Computed values

clean Si(001)-2×1, reaction PH3(g) → PH2* + H* (dissociative adsorption) at facing atoms of two dimer rows (bare Si and bare Si), 2.36 nm² cell; r²SCAN+rVV10 (remark: a state with two lone dangling bonds may have a lower, spin-polarized form); interatomic distance of the newly created P-Si bond in the reaction product 2.27 Å; interatomic distance of the newly created H-Si bond in the reaction product 1.49 Å